Simulation summary

Crystal & Case & Theory & Remark & ΔETS relative to the clean surface (gas-phase reference for both) [eV] \\
\hline
reaction Ir(C2H4)2(acac)* → Ir(C2H4)(acac)* + C2H4* on Ir(111) precovered with 15.5 Zn per nm² & 1.61 nm² cell, acac: acetylacetonate & r²SCAN+rVV10//rev-vdW-DF2 & the same calculation in rev-vdW-DF2 missed its lab check on clean surfaces' barriers; it binds differently on the clean surface; the clean surface's value is doubtful & 2.37 \\
the reaction HCHO* → HCO* + H* on Ru(0001) precovered with 3.1 Me-amd per nm² & 1.59 nm² cell, Me-amd: N,N'-dimethylacetamidinate & RPBE//rev-vdW-DF2 & the clean surface's cell may differ in width & 0.51 \\
the reaction MoO2Br2* → MoO2Br* + Br* on Mo(321) precovered with 5.4 Al per nm² & 1.11 nm² cell & optB88-vdW//rev-vdW-DF2 & the same calculation in rev-vdW-DF2 missed its lab check on clean surfaces' barriers; the clean surface's value is doubtful & 1.13 \\
NH3(ads) → NH2(ads) + H(ads) on Me-amd-precovered (2.5 nm⁻²) Rh(111) & 1.57 nm² cell, Me-amd: N,N'-dimethylacetamidinate & optB88-vdW//rev-vdW-DF2 & the same calculation in rev-vdW-DF2 missed its lab check on clean surfaces' barriers; the clean surface's cell may differ in width & 0.13 \\